{"compound": "sodium yttrium bromide (Na3YBr6)", "space_group": "C2/m", "system": "element: Na, temperature: 600, vacancies: 2", "method": "PET-MAD, by classical dynamics", "log₁₀ of the sodium self-diffusion coefficient (or its upper limit) from molecular dynamics with a universal machine-learning potential at 600 K with 2% of Na sites vacant [cm²/s]": -5.17, "log σ_ion (or upper bound) for Na from uMLIP MD at T = 600 K and 2% Na-site vacancy concentration [S/cm]": -0.51, "activation energy of sodium self-diffusion with 2% vacancies on the sodium sublattice from molecular dynamics with a universal machine-learning interatomic potential [eV]": 0.42}